Calculated properties

Crystal; Space group; Case; Method; Remark; Result
FeAl6; Cmcm; -; optB86b-vdW; -; density of states N(E) averaged over approximately EF ± 0.4 eV 0.337 states/eV per atom
orthorhombic TiW; Pmmn; neutral W vacancy defect (VW) (next to 8 Ti and 6 W), supercell size: 32 atoms, chemical potential limit: Ti-rich; optB88-vdW; doubtful: it includes the strain energy of another functional's geometry; formation enthalpy 4.27 eV